Calculated properties

tetragonal Ge1 Y2 Zn1 (#119) by BEEF-vdW => calculated density 5.55 g/cc, D(EF) 0.83 per eV per atom
monoclinic Be2 F5 O2 P1 (#8) by PBE => total magnetic moment per atom 0.00 μB per atom
tetragonal As2 Fe4 Zr1 (#136) by r²SCAN => largest site-resolved magnetic moment 2.63 μB, μ_0M_s 1.16 T, magnitude of the spin polarization at the Fermi level 52 %, energetic preference for ferromagnetism over the lowest-lying alternative ordering 53 meV per magnetic atom
Rb2PtO2 (Immm) by r²SCAN => total magnetic moment per atom 0.00 μB per atom
tetragonal As3 Be2 Cs1 Mn2 (#99) by r²SCAN => calculated density 4.76 g/cc, ΔE vs. competing phases 40 meV/atom, atomisation energy per atom 3.35 eV/atom
trigonal As1 Rb1 S2 Y2 (#164) by r²SCAN => total magnetic moment per atom 0.00 μB per atom
orthorhombic Cs2 Ni1 Sb2 (#63) by r²SCAN => average volume per atom 38.0 A^3/atom
tetragonal Ba1 Ca2 F6 (#139) by HSE06 => calculated lowest direct bandgap 8.52 eV
hexagonal Cs3 Na1 O18 Pb8 (#194) by r2SCAN+rVV10 => calculated density 6.35 g/cc, ΔE vs. competing phases 66 meV/atom, atomisation energy per atom 3.81 eV/atom
cubic Mg1 Sr1 (#221) by PBE => total magnetic moment per atom 0.00 μB per atom
tetragonal Cu1 K1 Mo1 S4 (#82) by DD-r2SCANH with spin-orbit coupling => calculated bandgap energy 2.32 eV
monoclinic C1 Ce1 N2 W2 (#12) by PBE => total magnetic moment per atom 0.00 μB per atom
tetragonal Ac1 O4 Ta1 (#88) by r²SCAN => formation energy -3.51 eV/atom
CrV2O4 (I41md) by r²SCAN => calculated lowest direct bandgap 0.63 eV
orthorhombic VOCl₂ (vanadium oxydichloride) (#44) by r2SCAN+U => calculated density 2.90 g/cc, ΔE vs. competing phases -39 meV/atom [experimental value: VOCl2 (Immm): density 2.88 g/cm³ (293 K, pycnometry)]
Fe5O6Cl3 (P-3m1) by r²SCAN => calculated bandgap energy 0.00 eV